Calculated properties

YAc8Sc7O24 (P-1)
functional: r²SCAN
net moment: 0.0 μB/atom

TiV2MoO10 (P2_1)
functional: r²SCAN+rVV10
bulk modulus: 43 GPa